Q: What does scalar-relativistic r2SCAN give for an isolated pair of neutral Cr and Y atoms (lowest electronic state found, positive if the Y end is positive)?
A: The dipole moment function μ(R) at R = 0.6 Å is -3.39 D, the dipole moment function μ(R) at R = 0.7 Å is -3.71 D, the dipole moment function μ(R) at R = 0.8 Å is 0.35 D, the dipole moment function μ(R) at R = 0.9 Å is 0.40 D, the dipole moment function μ(R) at R = 1 Å is 0.14 D and the dipole moment function μ(R) at R = 1.1 Å is 0.04 D.

Q: What does ωB97M-V without VV10//ωB97X-D3(BJ) give for gaseous TaCl3(OH) (name: trichloro(hydroxo)tantalum)?
A: The magnitude of the dipole moment is 2.80 D.

Task: estimate the ωB97X-D3(BJ) result for gaseous Hf(OSiH2OSiH2OSiH2CH3)(MeCp)2(CH3).
Answer: permanent electric dipole moment (μ) 2.88 D

Task: estimate the PBE0-D3(BJ) result for gaseous SiMe3(SH).
Answer: magnitude of the dipole moment 1.84 D, HOMO level -7.05 eV, calculated E_gap (HOMO-LUMO) 6.68 eV, ZPE 316.0 kJ/mol, absolute entropy at 298 K (standard state) 384 J/(mol K) and harmonic frequency of the strongest IR band 862 1/cm

Q: What does ωB97M-V without VV10//ωB97X-D3(BJ) give for gaseous TiCp (name: (cyclopentadienyl)titanium) (remark: a ground state's spin is unsure)?
A: The magnitude of the dipole moment is 1.32 D.

Task: estimate the ωB97M-V without VV10//ωB97X-D3(BJ) result for gaseous AlO(OH) (name: hydroxooxoaluminium).
Answer: magnitude of the dipole moment 5.47 D

Task: estimate the ωB97M-V without VV10//ωB97X-D3(BJ) result for gaseous MoCp2Br2 (name: dibromobis(cyclopentadienyl)molybdenum).
Answer: magnitude of the dipole moment 7.74 D

Q: What does PBE0-D3(BJ) give for gaseous SeMe(SMe)?
A: The magnitude of the dipole moment is 1.95 D, the HOMO level is -6.50 eV, the calculated E_gap (HOMO-LUMO) is 5.75 eV, the ZPE is 200.4 kJ/mol, the absolute entropy at 298 K (standard state) is 352 J/(mol K) and the harmonic frequency of the strongest IR band is 3055 1/cm.

Task: estimate the scalar-relativistic r2SCAN result for a free pair of neutral chromium and palladium atoms (lowest state identified, negative values mean the palladium end is negative).
Answer: dipole moment function μ(R) at R = 1.2 Å -0.13 D, dipole moment function μ(R) at R = 1.3 Å -0.34 D, dipole moment function μ(R) at R = 1.4 Å -0.72 D, dipole moment function μ(R) at R = 1.5 Å -0.26 D, dipole moment function μ(R) at R = 1.6 Å -0.62 D and dipole moment function μ(R) at R = 1.8 Å -0.85 D

Task: estimate the ωB97M-V without VV10//ωB97X-D3(BJ) result for gaseous SnH2(OMe)2 (name: dihydridodimethoxotin).
Answer: magnitude of the dipole moment 0.68 D

Q: What does ωB97M-V without VV10//ωB97X-D3(BJ) give for gaseous CH2(SiCl3)2 (name: bis(trichlorosilyl)methane)?
A: The magnitude of the dipole moment is 1.28 D and the static electronic polarizability (α_xx + α_yy + α_zz)/3 is 20.3 Å^3.

Q: What does scalar-relativistic r2SCAN give for a free pair of neutral potassium and lutetium atoms (lowest state identified, negative values mean the lutetium end is negative)?
A: The dipole moment function μ(R) at R = 0.7 Å is -2.21 D, the dipole moment function μ(R) at R = 0.8 Å is -1.01 D, the dipole moment function μ(R) at R = 0.9 Å is 0.12 D, the dipole moment function μ(R) at R = 1 Å is -0.89 D, the dipole moment function μ(R) at R = 1.1 Å is -0.37 D and the dipole moment function μ(R) at R = 1.2 Å is 0.04 D.

Q: What does ωB97M-V without VV10//ωB97X-D3(BJ) give for gaseous SnH2(OMe) (name: dihydrido(methoxo)tin)?
A: The magnitude of the dipole moment is 1.42 D.

Q: What does scalar-relativistic r2SCAN give for a free pair of neutral zinc and technetium atoms (lowest state identified, negative values mean the technetium end is negative)?
A: The dipole moment function μ(R) at R = 0.7 Å is 4.37 D, the dipole moment function μ(R) at R = 0.8 Å is 4.75 D, the dipole moment function μ(R) at R = 0.9 Å is 4.82 D, the dipole moment function μ(R) at R = 1 Å is 4.57 D, the dipole moment function μ(R) at R = 1.1 Å is 4.13 D and the dipole moment function μ(R) at R = 1.2 Å is 4.00 D.

Task: estimate the ωB97M-V without VV10//ωB97X-D3(BJ) result for gaseous TeBr (name: tellurium monobromide).
Answer: magnitude of the dipole moment 1.10 D

Task: estimate the scalar-relativistic r2SCAN result for a free pair of neutral fluorine and silicon atoms (lowest state identified, negative values mean the silicon end is negative).
Answer: dipole moment function μ(R) at R = 1.4 Å -0.46 D